compound & symmetry & system & theory & M_tot per cell [μB] & maximum local spin moment [μB] \\
\hline
ordered TaBr2.5Cl1.5 & #8 & neutral interstitial Li (Li_{i}), 30-atom supercell & PBE+rVV10L & 0.917 & 0.158 \\